Sr₄BiO₇ [P2₁, monoclinic] was studied in r²SCAN, where its mean on site force constant (Sr) equals 114 N/m, its mean on site force constant (Bi) equals 482 N/m and its mean on site force constant (O) equals 125 N/m.

Within r²SCAN, Ba₂AgPtO₆ [I4/m, tetragonal] is found to have a mean on site force constant (Ag) of 147 N/m, a mean on site force constant (Ba) of 82 N/m, a mean on site force constant (Pt) of 578 N/m and a mean on site force constant (O) of 126 N/m.

Within r²SCAN, MgZn₂N₂ [P3̄m1, trigonal] is found to have a mean on site force constant (Mg) of 101 N/m, a mean on site force constant (Zn) of 160 N/m and a mean on site force constant (N) of 180 N/m.

C₂H₃N₃S [P2₁/c, monoclinic] was studied in r2SCAN+rVV10, where its mean on site force constant (C) equals 730 N/m, its mean on site force constant (H) equals 238 N/m, its mean on site force constant (N) equals 656 N/m and its mean on site force constant (S) equals 302 N/m.

Within r2SCAN+U, Fe(SeO₄)F [P1̄, triclinic] is found to have a mean on site force constant (Fe) of 264 N/m, a mean on site force constant (Se) of 917 N/m, a mean on site force constant (O) of 271 N/m and a mean on site force constant (F) of 124 N/m.

SrNi₂V₂O₈ [I4₁cd, tetragonal] was studied in r2SCAN+U, where its mean on site force constant (Sr) equals 70 N/m, its mean on site force constant (Ni) equals 195 N/m, its mean on site force constant (V) equals 778 N/m and its mean on site force constant (O) equals 239 N/m.

Within r²SCAN, K3Ca2RuO6 [C2/m] is found to have a mean on site force constant (K) of 59 N/m, a mean on site force constant (Ca) of 149 N/m, a mean on site force constant (Ru) of 475 N/m and a mean on site force constant (O) of 150 N/m.

NASICON-type KHf₂(PO₄)₃ was studied in r²SCAN, where its mean on site force constant (K) equals 34 N/m, its mean on site force constant (Hf) equals 419 N/m, its mean on site force constant (P) equals 1032 N/m and its mean on site force constant (O) equals 358 N/m.